Within DFT (r2SCAN), GaIn3S4 (I-42m, no. 121) is found to have an atomic volume of 24.5 Å³ per atom. MgCdS2 (R-3m) (-1.6% uniaxial strain along [11-20]) was studied in DFT-PBE, where its static k value equals 24.3. Within PET-OMat-S (machine-learned potential), NbTa2Si6 (C222, no. 21) (-1% biaxial strain in the (001) plane) is found to have an energy relative to the unstrained structure of 3.421 meV/atom and an average in-plane stress (tensile positive) of -3.799 GPa. NbTa3O10 (Pmm2, no. 25) (+3% uniaxial strain along [001]) was studied in DFT (r2SCAN), where its atomic volume equals 12.6 Å³ per atom. AlGaLi2O4 (Pc, no. 7) was studied in DFT-PBEsol (remark: doubtful), where its harmonic mean of the directional hole effective masses equals 1.281 mₑ. Pb2CGe (R3m) was studied in PET-OMAD-S (machine-learned potential), where its atomic volume equals 24.6 Å³ per atom. FeCdSSe (Cm, no. 8) was studied in SevenNet-l3i5 (machine-learned potential) (remark: doubtful), where its heat of formation equals -0.32 eV atom⁻¹. Within DFT-PBE, a two-dimensional (2D) nanosheet of WTe2 is found to have a CBM depth below vacuum of 3.62 eV. A sheet of TiSSe was studied in RPBE, where its D(E) averaged from about 0.2 eV below to about 0.2 eV above E_F equals 0.197 states/eV per atom. Within DFT-PBE, TiZrBa2O6 (Amm2, no. 38) (+1% biaxial strain in the (001) plane) is found to have an atomic volume of 14.8 Å³ per atom. As measured, ZnS (F-43m) has a formation enthalpy of -202.9 kJ/mol, or -1.051 eV/atom (sphalerite, 298 K). Within DFT-PBE, zinc-blende ZnS is found to have a heat of formation of -0.82 eV atom⁻¹. Sn2CuAu (P-3m1, no. 164) (+3% uniaxial strain along [1-100]) was studied in DFT (LDA), where its D(E) averaged from about 0.2 eV below to about 0.2 eV above E_F equals 0.324 states/eV per atom.